First-principles data

| Crystal | Symmetry | Method | DOS-weighted average of E − EF over occupied As 4s states [eV] | Occupation n_4p per As atom | DOS-weighted average of E − EF over occupied As 4p states [eV] |
|---|---|---|---|---|---|
| Ta2Cr4C3As3 | C2/c, #15 | r2SCAN | -11.87 | 3.7 | -4.03 |